1. ordered K₁.₂₅Li₀.₇₅O (P4̄3m): MACE-MPA-0 (machine-learned potential) highest Γ-point phonon frequency of the simulation cell 361.6 1/cm
2. Y₄Bi₃PS₄ (I4̄2m): PET-OMat-S (machine-learned potential) highest Γ-point phonon frequency of the simulation cell 253.2 1/cm, mixing enthalpy with respect to P4/nmm YBiS and P4/nmm YPS 17.82 meV/atom
3. Zn₂Se₃O (Pn3̄m): MACE-MPA-0 (machine-learned potential) highest Γ-point phonon frequency of the simulation cell 205.1 1/cm
4. Sr₂SnBiO₆ (Fm3̄m): MACE-MPA-0 (machine-learned potential) highest Γ-point phonon frequency of the simulation cell 706.4 1/cm
5. RbNaCdTeSe (Ama2): SevenNet-0 (machine-learned potential) highest Γ-point phonon frequency of the simulation cell 169.3 1/cm, mixing enthalpy with respect to P2/m RbNaCdTe₂ and P2/m RbNaCdSe₂ 2.476 meV/atom
6. TiTa2NbO8 (Pmm2): MACE-MPA-0 (machine-learned potential) (remark: doubtful: it relaxed to a cell whose proportions differ from the given one's by over 8%) highest Γ-point phonon frequency of the simulation cell 692.4 1/cm
7. SrMg₂V₂O₈ (R3m): DFT-PBEsol highest Γ-point phonon frequency of the simulation cell 1079 1/cm
8. Hf₃ZrIr₄Sn₄ (Pm): SevenNet-l3i5 (machine-learned potential) (remark: doubtful: it relaxed to a cell whose proportions differ from the given one's by over 8%) highest Γ-point phonon frequency of the simulation cell 217.8 1/cm
9. Mg₂GeO₄ (R3̄): DFT-r2SCAN highest Γ-point phonon frequency of the simulation cell 824.3 1/cm
10. LaAlSiO5 (C2/c): DFT-PBEsol highest Γ-point phonon frequency of the simulation cell 934.0 1/cm
11. RbNaCuAs (Ama2): DFT-r2SCAN highest Γ-point phonon frequency of the simulation cell 281.2 1/cm
12. LiGaO2 (R3m): DFT-r2SCAN highest Γ-point phonon frequency of the simulation cell 757.0 1/cm
13. NaAu3Co4O8 (Imm2): DFT-PBEsol highest Γ-point phonon frequency of the simulation cell 649.9 1/cm
14. ordered HgSe₀.₇₅S₀.₂₅ (Pm): PET-OMat-S+D3(BJ) (machine-learned potential) highest Γ-point phonon frequency of the simulation cell 298.2 1/cm
15. BaPb₃SeS₃ (I4/mmm): SevenNet-0 (machine-learned potential) highest Γ-point phonon frequency of the simulation cell 199.4 1/cm
16. FrCsKNbO4 (I-4): PET-MAD-S 1.6 (machine-learned potential) highest Γ-point phonon frequency of the simulation cell 769.6 1/cm
17. LaY3Lu4O12 (Pm): MACE-MPA-0 (machine-learned potential) highest Γ-point phonon frequency of the simulation cell 617.5 1/cm, mixing enthalpy with respect to Pnma LaLuO₃ and Pnma YLuO₃ 5.114 meV/atom
18. CsRbMn₂Br₆ (P6̄m2): SevenNet-l3i5 (machine-learned potential) (remark: not the ground state) highest Γ-point phonon frequency of the simulation cell 181.0 1/cm, mixing enthalpy with respect to P63/mmc CsMnBr₃ and P63/mmc RbMnBr₃ 0.775 meV/atom
19. NbTe4 (P4/mcc): DFT-PBEsol highest Γ-point phonon frequency of the simulation cell 227.1 1/cm
20. Tl₂VCl₃F₃ (Fmm2): PET-OMat-S (machine-learned potential) highest Γ-point phonon frequency of the simulation cell 673.7 1/cm
21. Pb₄Cd₂TeSe₅ (C2): PET-MAD-S 1.6 (machine-learned potential) highest Γ-point phonon frequency of the simulation cell 146.0 1/cm, mixing enthalpy with respect to Immm Pb₂CdSe₃ and Immm Pb₂CdTe₃ 7.509 meV/atom
22. Cs₂TaBr₄I₂ (I4/mmm): MACE-MPA-0 (machine-learned potential) highest Γ-point phonon frequency of the simulation cell 182.1 1/cm
23. V₄Cu₃Ni (Fmm2): SevenNet-l3i5 (machine-learned potential) highest Γ-point phonon frequency of the simulation cell 282.7 1/cm
24. ZnCd3Hg6S4Te6 (Pm): PET-OMat-S+D3(BJ) (machine-learned potential) highest Γ-point phonon frequency of the simulation cell 297.3 1/cm, mixing enthalpy with respect to R3m Cd₂Hg₃S₂Te₃ and R3m Zn₂Hg₃S₂Te₃ -9.029 meV/atom
25. SrPb₂C₃O₉ (C2): MACE-MPA-0 (machine-learned potential) highest Γ-point phonon frequency of the simulation cell 1399 1/cm
26. Cs₂KMoBr₃Cl₃ (Fmm2): MACE-MPA-0+D3(BJ) (machine-learned potential) highest Γ-point phonon frequency of the simulation cell 315.7 1/cm
27. Ga7FeN (I4mm): SevenNet-0 (machine-learned potential) highest Γ-point phonon frequency of the simulation cell 698.8 1/cm
28. Si3Ge (Fmm2): DFT-PBEsol highest Γ-point phonon frequency of the simulation cell 500.0 1/cm, alloy formation energy referenced to the I4/mmm phases of silicon and germanium 12.44 meV/atom
29. Ag₄Hg₂Ge₂Te₃SSe₄ (P1): PET-OMat-S+D3(BJ) (machine-learned potential) highest Γ-point phonon frequency of the simulation cell 313.1 1/cm, mixing enthalpy with respect to C2 Ag₂HgGeS₂Se₂ and C2 Ag₂HgGeTe₂Se₂ 8.064 meV/atom
30. Ca₄Cu₂S₃O₃ (C2): MACE-MPA-0 (machine-learned potential) highest Γ-point phonon frequency of the simulation cell 460.0 1/cm
31. BeHg₃S₄ (P4̄3m): DFT-PBEsol highest Γ-point phonon frequency of the simulation cell 480.5 1/cm, Poisson's ratio (Hill) 0.348, longitudinal acoustic velocity (polycrystalline average) 3.757 km/s, aggregate shear-wave velocity V_S 1.812 km/s, Debye temperature from elastic wave velocities 216.6 K
32. Ba₂CaPbTi₄O₁₂ (Fmm2): MACE-MPA-0+D3(BJ) (machine-learned potential) highest Γ-point phonon frequency of the simulation cell 775.3 1/cm